PBE0-D3(BJ)//ωB97X-D3(BJ) predicts that the gas-phase dissociative ionization e⁻ + Hf(NMe2)3(OEt) → Hf(NMe2)3⁺ + OEt + 2 e⁻ (remark: not checked against measurements; a structure keeps a stray imaginary mode) has a thermochemical threshold energy at 0 K of 10.28 eV.
ωB97M-V//ωB97X-D3(BJ) gives OH⁻ formation from NbO(OH)3 by gas-phase DEA with loss of neutral NbO(OH)2 (remark: not checked against measurements) a thermochemical threshold energy at 0 K of 3.36 eV.
ωB97M-V//ωB97X-D3(BJ) gives the electron-attachment-induced cleavage of vapor-phase SeO3 into neutral SeO2 and the atomic oxygen anion (remark: not checked against measurements) a thermochemical threshold energy at 0 K of 0.47 eV.
r²SCAN-D4//ωB97X-D3(BJ) gives the gas-phase dissociative ionization e⁻ + MnBr(CO)4 → MnBr(CO)3 + CO⁺ + 2 e⁻ (remark: not checked against measurements) a thermochemical threshold energy at 0 K of 15.05 eV.
PBE0-D3(BJ)//ωB97X-D3(BJ) gives the gas-phase dissociative electron attachment e⁻ + SeCl(SMe) → Se(SMe) + Cl⁻ (remark: not checked against measurements) a thermochemical threshold energy at 0 K of -1.13 eV.
r²SCAN-D4//ωB97X-D3(BJ) predicts that dissociative electron attachment to gas-phase CHF2O yielding COF2⁻ + H (parent molecule: difluoromethoxy radical) (remark: not checked against measurements) has a thermochemical threshold energy at 0 K of 0.09 eV.
CCSD(T)//ωB97X-D3(BJ) predicts that the gas-phase dissociative electron attachment e⁻ + AlCl2(NMe2) → AlCl(NMe2)⁻ + Cl (remark: not checked against measurements) has a thermochemical threshold energy at 0 K of 3.33 eV.
PBE0-D3(BJ)//ωB97X-D3(BJ) gives the gas-phase dissociative ionization e⁻ + WF6(NMe3) → WF5(NMe3) + F⁺ + 2 e⁻ (remark: not checked against measurements) a thermochemical threshold energy at 0 K of 21.15 eV.
ωB97M-V//ωB97X-D3(BJ) gives the gas-phase dissociative ionization e⁻ + Mg(OH)(OiPr) → Mg(OiPr)⁺ (rearranged) + OH + 2 e⁻ (remark: not checked against measurements) a thermochemical threshold energy at 0 K of 11.69 eV.
ωB97M-V//ωB97X-D3(BJ) predicts that the gas-phase dissociative electron attachment e⁻ + GaMe2(NEt2) → GaMe(NEt2) + CH3⁻ (remark: not checked against measurements) has a thermochemical threshold energy at 0 K of 3.25 eV.
ωB97M-V//ωB97X-D3(BJ) gives the gas-phase dissociative electron attachment e⁻ + BMe2(SMe) → BMe2 + SMe⁻ (remark: not checked against measurements) a thermochemical threshold energy at 0 K of 2.80 eV.
CCSD(T)//ωB97X-D3(BJ) predicts that the gas-phase ion-pair formation e⁻ + WO2(OH)2 → WO2(OH)⁺ + OH⁻ + e⁻ (remark: not checked against measurements) has a thermochemical threshold energy at 0 K of 12.37 eV.